DFT results

AlAs (aluminum arsenide), +1.5% biaxial strain parallel to (110) by DFT-HSE06 -> calculated E_g 1.99 eV; vs experimental value: unstrained AlAs (cubic, F-43m): band gap 2.16 eV (indirect)
rhombohedral Ir4As4Te3Se in R3, No. 146 by DFT-PBEsol -> calculated E_g 0.76 eV
orthorhombic Ru3RhAl4 in Cmmm, No. 65 by DFT (LDA) -> calculated E_g 0.00 eV
hexagonal Pb2CGe in P63mc, No. 186 by DFT-HSE06 -> calculated E_g 0.00 eV
tetragonal BeAu2SnS4 in I-4, No. 82, in the unit cell of BeAg2SnS4 by mBJ -> calculated E_g 0.63 eV
monoclinic MgSbSe2I in C2/m, No. 12 by DD-r²SCANH -> calculated E_g 2.15 eV
hexagonal Ti6InSn2 in P-62m, No. 189 by r²SCAN+SOC -> calculated E_g 0.00 eV
tetragonal ZrAg5Ga in P4/mmm, No. 123, in the unit cell of ZrPd5Ga by DFT-HSE06 -> calculated E_g 0.00 eV
SrZn in Cmcm, on the lattice of SrAl by DFT-HSE06 -> calculated E_g 0.00 eV
tetragonal lead titanium oxide, +3% biaxial strain parallel to (100) by DFT-r2SCAN -> calculated E_g 2.23 eV
D019 Fe3Ga in P63/mmc by DFT-HSE06 -> calculated E_g 0.00 eV
C15 SrPt2 by HSE12s -> calculated E_g 0.00 eV; vs experimental value: band gap 0 eV (C15, a metal, no gap)